SiGe (space group R-3m), -0.75% biaxial strain in the (0001) plane
functional: Tersoff (force field)
strain energy: 1.515 meV/atom
mean in-plane normal stress in the tension-positive convention: -1.536 GPa

ZrTiC2 (space group P4/mmm)
functional: PBEsol
density of states within about 0.2 eV of the Fermi energy: 0.160 states/eV per atom
⟨v_F⟩: 4.976 10⁵ m/s

Cd4SSe2Te (space group Pm), +2% (001) biaxial strain
functional: PBEsol
strain energy: 4.532 meV/atom
mean in-plane normal stress in the tension-positive convention: 1.375 GPa

Ba2CeZrO6 (space group P4/mmm)
functional: WC
calculated E_g^dir: 2.372 eV

Sn3SiC4 (space group P-43m), +2.4% (001) biaxial strain
functional: PBE
strain energy: 12.41 meV/atom
mean in-plane normal stress in the tension-positive convention: 5.448 GPa

CoPtPdZn (space group Pmm2), +2% biaxial strain in the (100) plane, other dimensions held
functional: PBEsol
remark: doubtful: it includes the strain energy of another functional's geometry
strain energy: 41.54 meV/atom

SnPtS2Se2, sheet, +1.2% biaxial strain in its plane
functional: PET-MAD-S 1.6 (machine-learned potential)
strain energy: 3.354 meV/atom
average in-plane stress σ_2D (+ tensile, − compressive): 1.114 N/m

ZrSnSe4 (space group P-3m1), -2.4% (0001) biaxial strain
functional: PBE+D3(BJ)
lattice constant a: 3.692 Å
unit-cell parameter c: 24.47 Å
density ρ: 6.047 g cm⁻³
average nearest-neighbor distance: 2.682 Å
shortest Se–X distance (X in the first shell): 2.675 Å
maximum distance from Se to its first-shell neighbors: 2.688 Å